compound, space group, functional, remark, formation energy [eV per atom]
Mo2Co3Ni3, P-6m2, PET-OMat-S (machine-learned potential), -, 0.0
Mn3SeTe3Zn, P3m1, DFT (PBEsol), -, -0.1
scandium tin telluride (Sc4SnTe3), Pm-3m, GAM, -, -0.4
Pt6CoSi7, P4/mmm, r2SCAN meta-GGA, -, -0.1
RhNi2Cu5 intermetallic, C2/m, WC, doubtful: it includes the strain energy of another functional's geometry, 0.1
BaIr2Ga5 intermetallic, Immm, r2SCAN meta-GGA, -, -0.6
CdHgSeTe, P3m1, MS2, doubtful: it includes the strain energy of another functional's geometry, -0.3
Sr2TeI2, R-3m, rev-vdW-DF2, -, -1.9